Formula  System  Method  Remark  Core-level Cl 2p3/2 binding energy (from the vacuum level of the adsorbate-free surface, calibrated to one measured line) [eV]
aminated (001) surface of monoclinic HfO2 with 3.8 bridging NH2 and 3.8 bridging OH groups per nm²  Cl atom (bonded to Mo) of intact adsorbed MoO2Cl2, θ = 0.95 nm⁻²  HSE06 ΔSCF on r²SCAN+rVV10 geometries  its lab check passed, but had no case like this; the surface is metastable, as it has a lower form  203.46
bare Si0.5Ge0.5(100), with buckled dimers (p(2×2))  Cl atom (bonded to Ta, and to Si of the surface) of intact adsorbed TaCl5, coverage 0.82 per nm²  HSE06 ΔSCF on r²SCAN+rVV10 geometries  its lab check passed, but had no case like this; one random arrangement of the alloy; partly dissociated, with a bond stretched by over 18%  204.21
hydroxylated (-111) surface of monoclinic ZrO2 with 4.5 bridging OH groups per nm²  Cl atom (bonded to Ti; one of 2 alike) of intact adsorbed TiCl4, θ = 0.75 nm⁻²  r²SCAN ΔSCF on r²SCAN+rVV10 geometries  its lab check passed, but had no case like this; a bond of the surface opens  202.84